First-principles data

formula; functional; remark; log10 of the desorption rate constant in s⁻¹ (200 °C); log10 of the desorption rate constant in s⁻¹ (300 °C); log10 of the desorption rate constant in s⁻¹ (400 °C)
Br adatom on Mo(111); detailed balance with unit sticking on optB88-vdW//rev-vdW-DF2; the same calculation in rev-vdW-DF2 missed its lab check on binding energies; -29.0; -21.6; -16.3